Relaxed structures from a DFT study of SiCl3F adsorbed on Ni/Si-terminated NiSi(010) (axes b < a < c)

They can include metastable forms and reference structures, such as a clean host or a free molecule. Learned potentials proposed many of the starting structures, and made any amorphous part.

A slab (Cl3FNi40Si41), relaxed in rev-vdW-DF2 with the first 32 atoms held:
85
Lattice="11.2008 0 0 -5.6004 10.3126 0 0 0 25" pbc="T T F"
Ni 1.742 0.04 6
Ni 7.342 0.04 6
Si -0.473 0.931 6
Si 5.128 0.931 6
Ni 1.058 2.618 6
Ni 6.659 2.618 6
Si 3.273 3.509 6
Si 8.873 3.509 6
Ni 1.742 5.196 6
Ni 7.343 5.196 6
Si -0.473 6.087 6
Si 5.128 6.087 6
Ni 1.058 7.774 6
Ni 6.659 7.774 6
Si -2.328 8.666 6
Si 3.273 8.666 6
Si 2.328 1.647 7.682
Si 7.928 1.647 7.682
Ni -1.058 2.538 7.682
Ni 4.542 2.538 7.682
Si 0.473 4.225 7.682
Si 6.073 4.225 7.682
Ni -1.742 5.117 7.682
Ni 3.858 5.117 7.682
Si -3.273 6.803 7.682
Si 2.328 6.803 7.682
Ni -1.058 7.695 7.682
Ni 4.542 7.695 7.682
Si 0.473 9.382 7.682
Si 6.073 9.382 7.682
Ni -1.742 10.273 7.682
Ni 3.858 10.273 7.682
Si -0.461 0.94 9.35
Si 5.139 0.941 9.35
Si 8.864 3.516 9.348
Si -0.459 6.093 9.347
Ni 7.346 0.049 9.356
Ni 1.745 0.05 9.359
Ni 1.059 2.631 9.358
Ni 6.658 2.632 9.357
Si 3.267 3.516 9.351
Ni 1.748 5.205 9.355
Ni 7.346 5.205 9.355
Si 5.137 6.097 9.352
Ni 1.059 7.787 9.357
Ni 6.658 7.788 9.361
Si -2.336 8.676 9.351
Si 3.266 8.671 9.352
Si 2.333 1.644 11.046
Si 7.933 1.645 11.043
Ni -1.077 2.548 11.02
Ni 4.525 2.547 11.028
Si 0.466 4.223 11.04
Si 6.067 4.219 11.042
Ni -1.722 5.123 11.022
Ni 3.876 5.124 11.026
Si -3.262 6.791 11.038
Si 2.333 6.796 11.045
Ni -1.07 7.699 11.015
Ni 4.523 7.702 11.032
Si 0.469 9.378 11.041
Si 6.06 9.382 11.043
Ni -1.722 10.289 11.028
Ni 3.872 10.285 11.021
Ni 1.733 0.074 12.586
Ni 7.34 0.075 12.585
Ni 1.056 2.655 12.581
Ni 6.665 2.656 12.588
Ni 1.736 5.228 12.586
Ni 7.342 5.227 12.584
Ni 1.056 7.808 12.583
Ni 6.664 7.806 12.569
Si -2.407 8.647 12.635
Si -0.407 0.923 12.662
Si 5.211 0.92 12.666
Si 3.191 3.491 12.673
Si 8.799 3.49 12.673
Si -0.398 6.07 12.667
Si 5.208 6.067 12.663
Si 3.187 8.647 12.668
F 5.876 8.566 15.609
Cl 2.216 0.461 15.881
Cl -2.648 7.539 16.297
Si -4.075 8.966 16.507
Cl -4.697 9.081 18.433

A slab (Cl3FNi40Si41), relaxed in rev-vdW-DF2 with the first 32 atoms held:
85
Lattice="11.2008 0 0 -5.6004 10.3126 0 0 0 25" pbc="T T F"
Ni 1.742 0.04 6
Ni 7.342 0.04 6
Si -0.473 0.931 6
Si 5.128 0.931 6
Ni 1.058 2.618 6
Ni 6.659 2.618 6
Si 3.273 3.509 6
Si 8.873 3.509 6
Ni 1.742 5.196 6
Ni 7.343 5.196 6
Si -0.473 6.087 6
Si 5.128 6.087 6
Ni 1.058 7.774 6
Ni 6.659 7.774 6
Si -2.328 8.666 6
Si 3.273 8.666 6
Si 2.328 1.647 7.682
Si 7.928 1.647 7.682
Ni -1.058 2.538 7.682
Ni 4.542 2.538 7.682
Si 0.473 4.225 7.682
Si 6.073 4.225 7.682
Ni -1.742 5.117 7.682
Ni 3.858 5.117 7.682
Si -3.273 6.803 7.682
Si 2.328 6.803 7.682
Ni -1.058 7.695 7.682
Ni 4.542 7.695 7.682
Si 0.473 9.382 7.682
Si 6.073 9.382 7.682
Ni -1.742 10.273 7.682
Ni 3.858 10.273 7.682
Si 5.141 0.938 9.347
Si -0.461 6.095 9.35
Si -2.337 8.673 9.348
Ni 1.745 0.05 9.356
Ni 7.348 0.049 9.355
Si -0.462 0.942 9.35
Ni 1.058 2.632 9.361
Ni 6.66 2.631 9.357
Si 3.265 3.52 9.352
Si 8.867 3.515 9.352
Ni 1.745 5.206 9.361
Ni 7.347 5.205 9.356
Si 5.139 6.097 9.35
Ni 1.059 7.788 9.358
Ni 6.658 7.788 9.357
Si 3.267 8.671 9.351
Si 2.333 1.636 11.042
Si 7.935 1.641 11.044
Ni -1.075 2.544 11.032
Ni 4.529 2.544 11.017
Si 0.461 4.223 11.046
Si 6.071 4.22 11.042
Ni -1.727 5.127 11.02
Ni 3.88 5.133 11.03
Si -3.266 6.801 11.043
Si 2.334 6.802 11.046
Ni -1.076 7.705 11.018
Ni 4.525 7.703 11.03
Si 0.465 9.381 11.038
Si 6.067 9.375 11.041
Ni -1.723 10.281 11.022
Ni 3.876 10.28 11.021
Ni 1.741 0.069 12.585
Ni 7.337 0.073 12.585
Ni 1.06 2.65 12.585
Ni 6.659 2.651 12.584
Si 3.189 3.493 12.63
Ni 1.732 5.234 12.587
Ni 7.344 5.23 12.586
Ni 1.055 7.814 12.579
Ni 6.667 7.813 12.587
Si -0.395 0.905 12.662
Si 5.203 0.913 12.666
Si 8.79 3.489 12.671
Si -0.409 6.081 12.662
Si 5.217 6.076 12.664
Si -2.4 8.647 12.672
Si 3.192 8.651 12.672
Cl 2.383 5.882 15.799
Cl 0.366 3.222 15.904
Cl 3.67 2.832 16.237
Si 2.085 4.043 16.613
F 1.945 4.212 18.184

A slab (Cl3FNi40Si41), relaxed in rev-vdW-DF2 with the first 32 atoms held:
85
Lattice="11.2008 0 0 -5.6004 10.3126 0 0 0 25" pbc="T T F"
Ni 1.742 0.04 6
Ni 7.342 0.04 6
Si -0.473 0.931 6
Si 5.128 0.931 6
Ni 1.058 2.618 6
Ni 6.659 2.618 6
Si 3.273 3.509 6
Si 8.873 3.509 6
Ni 1.742 5.196 6
Ni 7.343 5.196 6
Si -0.473 6.087 6
Si 5.128 6.087 6
Ni 1.058 7.774 6
Ni 6.659 7.774 6
Si -2.328 8.666 6
Si 3.273 8.666 6
Si 2.328 1.647 7.682
Si 7.928 1.647 7.682
Ni -1.058 2.538 7.682
Ni 4.542 2.538 7.682
Si 0.473 4.225 7.682
Si 6.073 4.225 7.682
Ni -1.742 5.117 7.682
Ni 3.858 5.117 7.682
Si -3.273 6.803 7.682
Si 2.328 6.803 7.682
Ni -1.058 7.695 7.682
Ni 4.542 7.695 7.682
Si 0.473 9.382 7.682
Si 6.073 9.382 7.682
Ni -1.742 10.273 7.682
Ni 3.858 10.273 7.682
Si -0.462 0.94 9.35
Si 5.139 0.941 9.35
Si 8.864 3.516 9.348
Si -0.459 6.093 9.347
Ni 7.346 0.05 9.356
Ni 1.745 0.05 9.359
Ni 1.059 2.631 9.358
Ni 6.658 2.632 9.357
Si 3.267 3.516 9.351
Ni 1.748 5.205 9.355
Ni 7.346 5.205 9.355
Si 5.137 6.097 9.352
Ni 1.059 7.787 9.357
Ni 6.658 7.788 9.362
Si -2.336 8.676 9.35
Si 3.266 8.672 9.352
Si 2.334 1.645 11.046
Si 7.933 1.646 11.044
Ni -1.077 2.548 11.02
Ni 4.525 2.547 11.028
Si 0.467 4.223 11.04
Si 6.068 4.219 11.042
Ni -1.721 5.123 11.022
Ni 3.876 5.124 11.026
Si -3.261 6.79 11.038
Si 2.332 6.795 11.045
Ni -1.069 7.699 11.013
Ni 4.523 7.702 11.032
Si 0.468 9.378 11.041
Si 6.06 9.382 11.043
Ni -1.722 10.289 11.027
Ni 3.872 10.285 11.022
Ni 1.735 0.074 12.585
Ni 7.34 0.075 12.585
Ni 1.058 2.656 12.582
Ni 6.665 2.656 12.588
Ni 1.736 5.228 12.587
Ni 7.342 5.228 12.584
Ni 1.056 7.808 12.583
Ni 6.664 7.806 12.568
Si -2.406 8.646 12.635
Si -0.405 0.924 12.662
Si 5.21 0.92 12.666
Si 3.192 3.492 12.673
Si 8.799 3.49 12.673
Si -0.399 6.07 12.668
Si 5.208 6.068 12.663
Si 3.185 8.647 12.666
F 5.778 8.665 15.598
Cl 2.26 0.423 15.889
Cl -2.822 7.455 16.28
Si -4.15 8.973 16.5
Cl -4.764 9.111 18.427

A slab (Cl3FNi40Si41), relaxed in rev-vdW-DF2 with the first 32 atoms held:
85
Lattice="11.2008 0 0 -5.6004 10.3126 0 0 0 25" pbc="T T F"
Ni 1.742 0.04 6
Ni 7.342 0.04 6
Si -0.473 0.931 6
Si 5.128 0.931 6
Ni 1.058 2.618 6
Ni 6.659 2.618 6
Si 3.273 3.509 6
Si 8.873 3.509 6
Ni 1.742 5.196 6
Ni 7.343 5.196 6
Si -0.473 6.087 6
Si 5.128 6.087 6
Ni 1.058 7.774 6
Ni 6.659 7.774 6
Si -2.328 8.666 6
Si 3.273 8.666 6
Si 2.328 1.647 7.682
Si 7.928 1.647 7.682
Ni -1.058 2.538 7.682
Ni 4.542 2.538 7.682
Si 0.473 4.225 7.682
Si 6.073 4.225 7.682
Ni -1.742 5.117 7.682
Ni 3.858 5.117 7.682
Si -3.273 6.803 7.682
Si 2.328 6.803 7.682
Ni -1.058 7.695 7.682
Ni 4.542 7.695 7.682
Si 0.473 9.382 7.682
Si 6.073 9.382 7.682
Ni -1.742 10.273 7.682
Ni 3.858 10.273 7.682
Si 8.863 3.518 9.348
Si -0.46 6.094 9.346
Si 5.138 6.098 9.35
Si -2.337 8.675 9.35
Ni 1.745 0.049 9.361
Ni 7.347 0.048 9.357
Si -0.461 0.939 9.351
Si 5.138 0.939 9.351
Ni 1.059 2.631 9.361
Ni 6.658 2.631 9.356
Si 3.267 3.516 9.351
Ni 1.747 5.206 9.355
Ni 7.345 5.207 9.357
Ni 1.059 7.787 9.355
Ni 6.658 7.788 9.356
Si 3.267 8.67 9.353
Si 2.342 1.644 11.045
Si 7.933 1.644 11.044
Ni 4.528 2.546 11.026
Ni -1.078 2.552 11.022
Si 0.463 4.229 11.037
Si 6.069 4.219 11.041
Ni -1.725 5.128 11.022
Ni 3.875 5.127 11.021
Si -3.267 6.801 11.044
Si 2.33 6.798 11.046
Ni -1.073 7.7 11.012
Ni 4.524 7.699 11.035
Si 0.466 9.376 11.04
Si 6.07 9.364 11.046
Ni -1.722 10.282 11.03
Ni 3.874 10.281 11.023
Ni 1.744 0.069 12.581
Ni 7.338 0.072 12.582
Si -0.384 0.925 12.626
Ni 1.063 2.663 12.572
Ni 6.663 2.654 12.588
Ni 1.732 5.23 12.586
Ni 7.341 5.23 12.584
Ni 1.052 7.808 12.586
Ni 6.669 7.805 12.599
Si 5.209 0.917 12.668
Si 3.197 3.499 12.67
Si 8.795 3.494 12.672
Si -0.405 6.072 12.67
Si 5.207 6.063 12.66
Si -2.392 8.638 12.666
Si 3.184 8.645 12.669
Cl 2.259 0.645 15.867
Cl 6.053 8.146 15.899
Cl 10.139 0.789 16.238
Si -4.982 10.033 16.634
F -4.808 9.942 18.209

A slab (Cl3FNi40Si41), relaxed in rev-vdW-DF2 with the first 32 atoms held:
85
Lattice="11.2008 0 0 -5.6004 10.3126 0 0 0 25" pbc="T T F"
Ni 1.742 0.04 6
Ni 7.342 0.04 6
Si -0.473 0.931 6
Si 5.128 0.931 6
Ni 1.058 2.618 6
Ni 6.659 2.618 6
Si 3.273 3.509 6
Si 8.873 3.509 6
Ni 1.742 5.196 6
Ni 7.343 5.196 6
Si -0.473 6.087 6
Si 5.128 6.087 6
Ni 1.058 7.774 6
Ni 6.659 7.774 6
Si -2.328 8.666 6
Si 3.273 8.666 6
Si 2.328 1.647 7.682
Si 7.928 1.647 7.682
Ni -1.058 2.538 7.682
Ni 4.542 2.538 7.682
Si 0.473 4.225 7.682
Si 6.073 4.225 7.682
Ni -1.742 5.117 7.682
Ni 3.858 5.117 7.682
Si -3.273 6.803 7.682
Si 2.328 6.803 7.682
Ni -1.058 7.695 7.682
Ni 4.542 7.695 7.682
Si 0.473 9.382 7.682
Si 6.073 9.382 7.682
Ni -1.742 10.273 7.682
Ni 3.858 10.273 7.682
Si 8.863 3.517 9.348
Si -0.46 6.094 9.347
Si -2.336 8.675 9.35
Ni 1.745 0.049 9.36
Ni 7.346 0.049 9.358
Si -0.461 0.939 9.351
Si 5.138 0.939 9.351
Ni 1.059 2.631 9.361
Ni 6.658 2.631 9.356
Si 3.267 3.517 9.351
Ni 1.748 5.205 9.355
Ni 7.345 5.207 9.356
Si 5.138 6.096 9.351
Ni 1.059 7.787 9.356
Ni 6.658 7.787 9.356
Si 3.266 8.671 9.352
Si 2.341 1.645 11.044
Si 7.933 1.644 11.044
Ni 4.528 2.547 11.026
Ni -1.077 2.552 11.021
Si 0.464 4.228 11.037
Si 6.069 4.22 11.042
Ni -1.724 5.126 11.022
Ni 3.877 5.127 11.025
Si -3.265 6.798 11.041
Si 2.33 6.796 11.045
Ni -1.073 7.699 11.014
Ni 4.523 7.699 11.032
Si 0.465 9.376 11.04
Si 6.068 9.368 11.043
Ni -1.723 10.283 11.029
Ni 3.874 10.282 11.025
Ni 1.743 0.069 12.58
Ni 7.337 0.072 12.581
Si -0.384 0.927 12.628
Ni 1.063 2.662 12.575
Ni 6.663 2.654 12.588
Ni 1.733 5.229 12.586
Ni 7.342 5.23 12.584
Ni 1.052 7.807 12.584
Ni 6.669 7.806 12.588
Si 5.208 0.917 12.668
Si 3.197 3.496 12.672
Si 8.795 3.493 12.672
Si -0.403 6.071 12.669
Si 5.208 6.068 12.664
Si -2.395 8.638 12.665
Si 3.183 8.644 12.666
F 5.999 8.413 15.626
Cl 2.135 0.467 15.949
Cl 10.004 0.502 16.224
Si -5.108 9.727 16.517
Cl -4.952 9.161 18.456
